Simulation summary

formula; symmetry; system; method; remark; result
Rb3K2IrO6; C2/m; -; r²SCAN; -; "quadrupole coupling size (Ir) 203 MHz; highest NQR line (Ir) 102 MHz"
La2Ni3IrSn4; P-4m2; 193Ir Mössbauer spectrum; r²SCAN; -; "quadrupole splitting (Ir) -1.53 mm/s; field gradient Vzz (Ir) -9.95 ×10²¹ V/m²; field gradient's asymmetry (Ir) 0.00"
Au₃Bi; P6₃/mmc; -; r²SCAN; -; "field gradient Vzz (Au) -9.13 ×10²¹ V/m²; field gradient's asymmetry (Au) 0.50; quadrupole coupling size (Au) 121 MHz; highest NQR line (Au) 62.8 MHz"
HgInIBr₄; C2/m; -; r2SCAN+rVV10; -; "field gradient Vzz (Hg) -22.9 ×10²¹ V/m²; field gradient's asymmetry (Hg) 0.16; quadrupole coupling size (Hg) 214 MHz; highest NQR line (Hg) 108 MHz"
Ba2PtBi3; Fmmm; -; r2SCAN+rVV10; -; "field gradient Vzz (Pt) -23.0 ×10²¹ V/m²; field gradient's asymmetry (Pt) 0.16"
CaZnFe(AsO₄)₂(O₂); P1̄; -; r2SCAN+U; -; magnetic moment 0.00 μB/atom
AgTcO4F; P-1; -; r2SCAN+rVV10; -; distance to the next valence band of its spin 0.05 eV
YTi₃Fe₈; R3m; -; r2SCAN + spin-orbit coupling; -; "magnetic anisotropy constant -0.0019 MJ/m³; magnetic anisotropy energy -0.0002 meV per magnetic atom"
La₂IrPd; P2₁/m; Mössbauer hyperfine parameters of 193Ir; r²SCAN; -; "quadrupole splitting (Ir) -2.43 mm/s; field gradient Vzz (Ir) -14.5 ×10²¹ V/m²; field gradient's asymmetry (Ir) 0.72"
LaIr₂Zn₂B; P4/mmm; Mössbauer hyperfine parameters of 193Ir; r²SCAN; -; "quadrupole splitting (Ir) -3.01 mm/s; field gradient Vzz (Ir) -18.6 ×10²¹ V/m²; field gradient's asymmetry (Ir) 0.54"
SrNiIr₂Ga₄; R3̄m; Mössbauer hyperfine parameters of 193Ir; r²SCAN; -; "quadrupole splitting (Ir) 0.28 mm/s; field gradient Vzz (Ir) 1.84 ×10²¹ V/m²; field gradient's asymmetry (Ir) 0.00"
cubic HfN(100)/cubic In₂O₃(100) interface; -; -; r2SCAN+rVV10; -; interface dipole -3.14 eV
ThMn12-type YCo₁₂; -; -; r2SCAN + spin-orbit coupling; -; "magnetic anisotropy constant 0.15 MJ/m³; magnetic anisotropy energy 0.013 meV per magnetic atom; magnetic anisotropy field 0.25 T; magnetic hardness parameter 0.28; bound on the energy product 260 kJ/m³"
Sr₂Bi₃; Pnna; p-type conduction; HSE06 + spin-orbit coupling; -; "Seebeck coefficient at 300 K (doping 1e+18 per cm³) -7 μV/K; Seebeck coefficient at 300 K (doping 1e+19 per cm³) -7 μV/K; Seebeck coefficient at 300 K (doping 1e+20 per cm³) -7 μV/K; Seebeck coefficient at 300 K (doping 1e+21 per cm³) -2 μV/K"
Hf₃Zr₃PtBi₂; P6̄2m; -; r²SCAN; -; "quadrupole coupling size (Bi) 3.64 MHz; highest NQR line (Bi) 0.607 MHz"
tetragonal InGaSb₂(100) [zincblende (110)]/orthorhombic PbBr₂(100) junction; -; -; r2SCAN+rVV10 with HSE06 band edges; this method missed its lab check; conduction offset (film less substrate) -0.46 eV